First-principles data

r²SCAN+rVV10 gives the reaction Hf(NMe2)4 → C8H23HfN4* + H* (by C-H scission; Hf(NMe2)4 = tetrakis(dimethylamido)hafnium) at a full inhibitor layer of aniline (bound by aniline → C6H6N* + ½ H2; 1.9 per nm²) on clean Ru(0001) (slab cell with a surface area of 1.57 nm²) a reacting C-H distance at the transition state of 1.53 Å, a reacting H-Ru distance at the transition state of 2.09 Å and a reacting C-Ru distance at the transition state of 3.23 Å. r²SCAN ΔSCF on r²SCAN+rVV10 geometries predicts that a C atom (bonded to H, C and N) of intact adsorbed pyrrole on pristine C54 TiSi₂(001) (coverage = 0.64/nm2) (remark: its lab check passed, but had no case like this; the thin slab distorts; the surface is metastable, as it has a lower form) has an E_B(C 1s) (E_F = 0, calibrated to one experimental line) of 285.21 eV.